First-principles data

Within LAK on r2SCAN geometries, a Zn atom (bonded to 4 O; 3.87 Å from the defect) at an O vacancy (charge 0; the missing O was bonded to 1 Ga and 3 Zn; nearest metals Ga at 1.6 Å, Zn at 1.8 Å, Zn at 1.8 Å, Zn at 3.1 Å and Ga at 3.4 Å) in amorphous InGaZnO4 generated with a cooling rate of 3 K/ps (remark: such values missed their lab check; a learned potential made the glass) is found to have a quadrupole coupling C_Q of ⁶⁷Zn of 10.9 MHz.